[DFT (r2SCAN)] Nd2TcN3 [Immm] (remark: 4f moments left out): maximum local magnetic moment = 0.60 Bohr magnetons, magnetisation μ0M = 0.00 T, magnitude of the spin polarization at the Fermi level = 0.00 %, FM stabilisation energy against the most favourable competing order = -50 meV per magnetic atom
[DFT (r2SCAN)] orthorhombic B2 Ga1 Ti4 [Cmcm]: maximum local magnetic moment = 0.19 Bohr magnetons, magnetisation μ0M = 0.00 T, magnitude of the spin polarization at the Fermi level = 0.00 %, FM stabilisation energy against the most favourable competing order = -6.3 meV per magnetic atom